First-principles data

Formula & Case & Method & O-H distance (bond that the reaction breaks) [Å] & O-H Mayer bond order (bond that the reaction breaks) & Rh-O distance (bond that the reaction forms) [Å] & Rh-O Mayer bond order (bond that the reaction forms) & Rh-H distance (bond that the reaction forms) [Å] & Rh-H Mayer bond order (bond that the reaction forms) \\
\hline
reactant complex of the gas-phase oxidative addition Rh(EtCp)(CO) + CH3OH → RhH(CH3O)(EtCp)(CO) & spin multiplicity 1 & ωB97X-D3(BJ) & 0.96 & 0.95 & 2.20 & 0.26 & 2.65 & 0.00 \\